{"compound": "the reaction Ir(CH2CHCHCH2)(Cp)* → Ir(cyclo[CCHCHCHCH])(CH2CHCHCH2)* + H* on Ir(111)", "method": "harmonic transition-state theory on rev-vdW-DF2", "remark": "this method missed its lab check on barriers; an adsorbate's ring lies on the surface, and has nearly left its metal", "log10(k_rev/s⁻¹) at 300 °C, per site at unit coverages": -16.6}
{"compound": "the reaction NiCl2* → NiCl* + Cl* on Ni/Si-terminated NiSi(111) precovered with 3.5 N(CH3)2 per nm²", "system": "1.16 nm² cell", "method": "harmonic transition-state theory on RPBE//rev-vdW-DF2", "remark": "the layer rearranges into a higher form than its reference, and a lower one may exist", "log10(k_rev/s⁻¹) at 300 °C, per site at unit coverages": -1.4, "log10(sr) at 300 °C, with sr the reactive sticking coefficient without blocking by the layer": 0.0}
{"compound": "reaction Al(hfac)(CH3)2* → Al(CH3)2* + hfac* on Al/Cu-terminated θ-CuAl2(101)", "system": "hfac: hexafluoroacetylacetonate", "method": "harmonic transition-state theory on r2SCAN+rVV10//rev-vdW-DF2", "remark": "the same calculation in rev-vdW-DF2 missed its lab check on barriers; the surface itself rearranges; no saddle, and the path may rise further", "log10(k_rev/s⁻¹) at 300 °C, per site at unit coverages": 11.0}
{"compound": "decomposition of adsorbed HCOOH to adsorbed HCO and adsorbed OH on Mo(321) with 10.8 preadsorbed F atoms per nm²", "system": "cell cross-section 1.11 nm^2", "method": "harmonic transition-state theory on RPBE//rev-vdW-DF2", "remark": "the layer rearranges into a higher form than its reference, and a lower one may exist", "log10(k_rev/s⁻¹) at 300 °C, per site at unit coverages": 0.2}
{"compound": "H elimination from adsorbed Ru(C₆H₆)(chd), giving Ru(cyclo[CCHCHCHCHCH])(chd)* and H*, on Ru(0001) at a CO precoverage of 3.8 nm⁻²", "system": "1.59 nm² cell, chd: 1,3-cyclohexadiene", "method": "harmonic transition-state theory on rev-vdW-DF2", "remark": "this method missed its lab check on clean surfaces' barriers; an adsorbate's ring lies on the surface, and has nearly left its metal", "log10(k_rev/s⁻¹) at 300 °C, per site at unit coverages": -14.9}
{"compound": "Si₂H₆* → SiH₃SiH₂* + H* on Rh(211) precovered with 1.7 hfac nm⁻²", "system": "1.78 nm² cell, hfac: hexafluoroacetylacetonate", "method": "harmonic transition-state theory on rev-vdW-DF2", "remark": "this method missed its lab check on clean surfaces' barriers; the layer rearranges into a higher form than its reference, and a lower one may exist; an adsorbate has partly split; an adsorbed state may be short-lived; the layer has a lower arrangement that the search missed; the search may have missed a lower arrangement of the layer; the saddle is mainly another motion than the bond's breaking", "log10(k_rev/s⁻¹) at 300 °C, per site at unit coverages": -16.0}